First-principles data

| Formula | Symmetry | System | Theory | Remark | Result |
|---|---|---|---|---|---|
| bare m-HfO2(-111) with adsorbed H2O | - | associative (non-dissociative) adsorption at 0.76 nm⁻² | ωB97M-V//r²SCAN+rVV10 | at best metastable, as a reacted form is lower in r2SCAN+rVV10 | adsorption energy, defined as E(adsorbate/surface) − E(surface) − E(free adsorbate) -1.40 eV |
| H-covered 4H-SiC(000-1) | - | neutral P atom on C's site, 0.98 nm² cell | r²SCAN+rVV10 | a state is metallic, and so sensitive to the k-mesh | change in the cell's outward dipole (with P in the third atomic layer, from the slab with P in the fifth atomic layer) 0.17 e Å |
| SnTa3S6 | P63/mcm | at the r2SCAN equilibrium geometry | HSE06 + Boltzmann transport with a constant mean free path | not checked against measurements | transverse Lorentz-force magnetoresistance Δρ/ρ (mean over three axes, B × MFP = 100 T nm) 2.6 %; transverse Lorentz-force magnetoresistance Δρ/ρ (mean over three axes, B × MFP = 1000 T nm) 53 %; three-axis-averaged longitudinal orbital magnetoresistance at Bλ = 100 T·nm 0.050 %; three-axis-averaged longitudinal orbital magnetoresistance at Bλ = 1000 T·nm 0.32 % |
| amorphous 3:1:1 indium-gallium-zinc oxide | - | In atom (bonded to 5 O and 1 H; to 6 O without the defect; 2.15 Å from the defect) at an O vacancy holding one H (charge -1; as H on metal; the missing O was bonded to 2 In and 1 Ga; nearest metals Ga at 1.9 Å, In at 2.2 Å, In at 2.5 Å, In at 3.5 Å and In at 3.7 Å) | r2SCAN meta-GGA | not checked against measurements; a learned potential made the glass; it may ionize in a larger cell; metals trap two of the electrons, and in HSE06 such forms are almost never as stable as charge +1; without the cell's charged background, about 0.2 eV higher per unit of positive charge; with the core hole its sign may differ | ΔEB(In 1s, initial state) with respect to the pristine-film In average -0.11 eV; change in the atom's initial-state In 1s binding energy on introducing the defect 0.44 eV |
| hydrolysis of the B-O bond in BF2-OSi(OH)3 (a borosilicate glass cluster model) by water in aqueous solution | - | extra explicit H2O: 3, medium: pure water, mechanism: associative | LC-ωPBE-D3(BJ)/SMD//B3LYP-D4 | this method missed its lab check; no saddle was found, so a constrained structure stands in for it; in ωB97M-V/SMD it lies below a neighboring minimum, so is no barrier from that side | ΔG_TS1 relative to the sum of the isolated reactants (B–O bond making, T = 25 °C) 10.1 kJ/mol |
| one Cr atom on free-standing monolayer 1H-WS2 with two neighbouring S vacancies in the upper face | - | where it lands from above, in a periodic sheet of 79 atoms | r²SCAN+rVV10 | - | HOMO level, with the atom-side vacuum level as zero -5.13 eV; energy of the lowest unoccupied state referenced to the atom-side vacuum level -4.52 eV |
| unsupported (101) nanosheet comprising 5 cationic layers of t-Hf0.5Zr0.5O2 (P42/nmc) | - | indices based on a 3.6 × 3.6 × 5.2 Å unit cell, layered Hf/Zr ordering, 2 adsorbed H2O per face, 45 Å² surface cell | r²SCAN+rVV10 | not checked against measurements; it may have no barrier to the lower form; sensitive to the arrangement of H; only metastable; the k-mesh can miss a band edge | IE (higher-E_vac face) 6.89 eV; surface ionization potential on the side where the vacuum level lies lower 6.47 eV; electron affinity of the surface with the higher vacuum level 2.30 eV; electron affinity (E_vac − EC), lower-E_vac surface 1.88 eV; calculated band-gap energy (counting any surface states) 4.59 eV |
| H-covered Ge(001)-2×1, strained by −1.5% in its plane | - | reaction H* + H* → H2(g) (recombinative desorption; both atoms leave one Ge atom) with both atoms from the first of two neighbouring top atoms that aren't dimerised (GeH-H and GeH-H), 2.48 nm² cell | r²SCAN+rVV10 | - | transition-state interatomic distance of the H–H bond made in the reaction 1.24 Å; R(Ge-H) in the transition-state geometry, shorter of the two bonds broken 1.60 Å; transition-state interatomic distance of the Ge–H bond broken in the reaction, larger of two values 1.71 Å; lower bound on the size of the imaginary frequency along the reaction coordinate at the TS 1126 cm^-1 |
| Mo(110)-(2×1) with 0.5 ML of O in threefold hollow sites | - | surface Mo atom (bonded to O and 10 Mo, and to Cl of the adsorbate; 1.1 Å below the adsorbate-free surface's top heavy atom; one of 4 alike) beside reacted Cl2 (split into 2 × Cl (on Mo)), adsorption density 0.89 nm⁻² | r²SCAN ΔSCF on r²SCAN+rVV10 geometries | other products may be lower | Fermi-referenced Mo 3d5/2 XPS binding energy calibrated to a single measured peak 228.08 eV; Mo 3d5/2 binding energy shift relative to the substrate peak 0.18 eV; initial-state contribution to the Mo 3d5/2 core-level shift relative to the substrate peak 0.31 eV; final-state (screening) contribution to the Mo 3d5/2 binding energy shift from the substrate line -0.13 eV |
| lithium and titanium co-doped AlN, rocksalt phase, at 4.17% and 8.33% of the cation sites, respectively | - | no applied stress, one SQS realization with cell contents Al42Ti4Li2N48 | r2SCAN meta-GGA | not checked against measurements | lattice parameter a 4.067 Å |
| α-cristobalite SiO2(101) surface with 4.9 single silanol groups per nm² | - | F atom (in a molecule with no bond to the surface; bonded to H; accepting 2 H bonds from O, donating an H bond to O) of intact adsorbed HF, adsorption density 0.61 nm⁻² | PBEsol ΔSCF on r²SCAN+rVV10 geometries | its lab check passed, but had no case like this | F 1s binding energy (referenced to the vacuum level of the adsorbate-free surface, calibrated to one measured line) 692.45 eV |
| a-InGaZnO4 at a low density of 5.24 g/cm³ | - | O atom (bonded to 1 In and 2 Ga; 2.52 Å from the defect) at an O vacancy holding one H (charge -1; as H on metal; the missing O was bonded to 2 Ga and 1 Zn; nearest metals Ga at 1.4 Å, Ga at 1.4 Å, Zn at 1.9 Å, Ga at 3.8 Å and In at 3.8 Å) | r2SCAN meta-GGA | not checked against measurements; a learned potential made the glass; metals trap two of the electrons, and in HSE06 such forms are almost never as stable as charge +1; without the cell's charged background, about 0.2 eV higher per unit of positive charge; with the core hole its sign may differ | ΔEB(O 1s, initial state) with respect to the pristine-film O average -0.18 eV; change in the atom's initial-state O 1s binding energy on introducing the defect -0.22 eV |